- La₃CSb (P6₃/mmc): PET-MAD-S 1.6 (machine-learned potential) isotropic shear modulus μ (Hill approximation) 11.19 GPa, Hill-averaged Young's modulus 30.53 GPa, elastic constant C11 83.40 GPa, elastic constant C12 28.71 GPa, elastic constant C13 9.78 GPa, elastic constant C33 76.10 GPa
- Hf₂VN₂ (C2/m): SevenNet-0 (machine-learned potential) isotropic shear modulus μ (Hill approximation) 65.16 GPa, Hill-averaged Young's modulus 175.7 GPa, maximum zone-centre vibrational frequency of the computational cell 575.2 cm-1, ν_VRH 0.348, longitudinal acoustic velocity (polycrystalline average) 4.958 km s⁻¹, transverse sound velocity vt of the polycrystalline aggregate 2.393 km s⁻¹
- Hf₄Bi₂SbP (P3̄m1): MACE-MPA-0 (machine-learned potential) isotropic shear modulus μ (Hill approximation) 48.84 GPa, Hill-averaged Young's modulus 127.5 GPa, elastic constant C11 149.0 GPa, elastic constant C12 74.54 GPa, elastic constant C13 97.27 GPa, elastic constant C33 152.0 GPa
- BaZn₂SiGeO₇ (P2₁/m): MACE-MPA-0 (machine-learned potential) isotropic shear modulus μ (Hill approximation) 27.34 GPa, Hill-averaged Young's modulus 74.00 GPa, maximum zone-centre vibrational frequency of the computational cell 942.8 cm-1, formation energy referenced to the Cmcm phases of BaZn₂Si₂O₇ and BaZn₂Ge₂O₇ -0.185 meV per atom, ν_VRH 0.353, longitudinal acoustic velocity (polycrystalline average) 5.247 km s⁻¹
- Ga₂Al₂PSb₃ (Pmm2): GGA-PBEsol isotropic shear modulus μ (Hill approximation) 33.02 GPa, Hill-averaged Young's modulus 83.39 GPa, maximum zone-centre vibrational frequency of the computational cell 404.0 cm-1, ν_VRH 0.263, empirical-model Hv 4.986 GPa, longitudinal acoustic velocity (polycrystalline average) 4.717 km s⁻¹
- wurtz-stannite Ag₂CdSiS₄: GGA-PBEsol isotropic shear modulus μ (Hill approximation) 17.99 GPa, Hill-averaged Young's modulus 49.48 GPa, ν_VRH 0.375
- MgGa₂SnAs₄ (I4̄2m): SevenNet-l3i5+D3(BJ) (machine-learned potential) isotropic shear modulus μ (Hill approximation) 18.56 GPa, Hill-averaged Young's modulus 50.13 GPa, elastic constant C11 72.27 GPa, elastic constant C12 46.00 GPa, elastic constant C13 47.51 GPa, elastic constant C33 77.58 GPa
- Pd₄MgAl₃ (Im3̄m): PET-OMAD-S (machine-learned potential) isotropic shear modulus μ (Hill approximation) 49.96 GPa, Hill-averaged Young's modulus 134.1 GPa, maximum zone-centre vibrational frequency of the computational cell 318.1 cm-1, formation energy referenced to the Pm3̄m phases of PdAl and PdMg -18.19 meV per atom, ν_VRH 0.342, longitudinal acoustic velocity (polycrystalline average) 5.202 km s⁻¹
- Pd₃Au₄ (Immm): EAM (force field) isotropic shear modulus μ (Hill approximation) 35.86 GPa, Hill-averaged Young's modulus 100.7 GPa, ν_VRH 0.404, longitudinal acoustic velocity (polycrystalline average) 3.688 km s⁻¹, transverse sound velocity vt of the polycrystalline aggregate 1.478 km s⁻¹, ΘD (elastic) 197.8 K
- KNa4I5 (Immm): PET-OMat-S (machine-learned potential) isotropic shear modulus μ (Hill approximation) 7.46 GPa, Hill-averaged Young's modulus 18.91 GPa, ν_VRH 0.267, longitudinal acoustic velocity (polycrystalline average) 2.620 km s⁻¹, transverse sound velocity vt of the polycrystalline aggregate 1.478 km s⁻¹, ΘD (elastic) 146.6 K
- BaCu₂Si (P6₃/mmc): MACE-MPA-0 (machine-learned potential) isotropic shear modulus μ (Hill approximation) 26.96 GPa, Hill-averaged Young's modulus 68.75 GPa, elastic constant C11 142.4 GPa, elastic constant C12 46.34 GPa, elastic constant C13 15.56 GPa, elastic constant C33 64.51 GPa
- V₃CrAl₂C₂ (P3m1): SevenNet-l3i5 (machine-learned potential) isotropic shear modulus μ (Hill approximation) 64.35 GPa, Hill-averaged Young's modulus 171.0 GPa, elastic constant C11 250.4 GPa, elastic constant C12 127.8 GPa, elastic constant C13 119.4 GPa, elastic constant C33 264.7 GPa
- yttrium disulfide (P1̄): HSE isotropic shear modulus μ (Hill approximation) 32.87 GPa, Hill-averaged Young's modulus 86.12 GPa, ν_VRH 0.310, longitudinal acoustic velocity (polycrystalline average) 5.670 km s⁻¹, transverse sound velocity vt of the polycrystalline aggregate 2.977 km s⁻¹, ΘD (elastic) 349.4 K
- TeS (C2): DFT-LDA (remark: doubtful: it relaxed to a cell whose proportions differ from the given one's by over 8%) isotropic shear modulus μ (Hill approximation) 20.28 GPa, Hill-averaged Young's modulus 50.65 GPa, mixing energy relative to S and Te in the P3221 structure 73.97 meV per atom, ν_VRH 0.249
- CsAg₂Br₂Cl (Ama2): SevenNet-l3i5 (machine-learned potential) isotropic shear modulus μ (Hill approximation) 3.83 GPa, Hill-averaged Young's modulus 10.00 GPa, maximum zone-centre vibrational frequency of the computational cell 221.8 cm-1, formation energy referenced to the Cmcm phases of CsAg₂Br₃ and CsAg₂Cl₃ -1.369 meV per atom, ν_VRH 0.305, longitudinal acoustic velocity (polycrystalline average) 1.808 km s⁻¹
- TaNb₅Mo₆ (Immm): MACE-MPA-0 (machine-learned potential) isotropic shear modulus μ (Hill approximation) 72.66 GPa, Hill-averaged Young's modulus 199.2 GPa, ν_VRH 0.371, longitudinal acoustic velocity (polycrystalline average) 5.957 km s⁻¹, transverse sound velocity vt of the polycrystalline aggregate 2.697 km s⁻¹, ΘD (elastic) 352.7 K
- Sr₃AlO (Pm3̄m): SevenNet-l3i5 (machine-learned potential) isotropic shear modulus μ (Hill approximation) 21.17 GPa, Hill-averaged Young's modulus 53.69 GPa, elastic constant C11 67.11 GPa, elastic constant C12 24.38 GPa, elastic constant C44 21.04 GPa, ν_VRH 0.268
- CsNaMgO₂ (C2/c): MACE-MPA-0 (machine-learned potential) isotropic shear modulus μ (Hill approximation) 20.94 GPa, Hill-averaged Young's modulus 54.14 GPa, ν_VRH 0.293, longitudinal acoustic velocity (polycrystalline average) 4.211 km s⁻¹, transverse sound velocity vt of the polycrystalline aggregate 2.279 km s⁻¹, ΘD (elastic) 291.7 K
- Rb₂ThAg₂Se₄ (C2/m): SevenNet-l3i5 (machine-learned potential) isotropic shear modulus μ (Hill approximation) 11.82 GPa, Hill-averaged Young's modulus 30.68 GPa, ν_VRH 0.297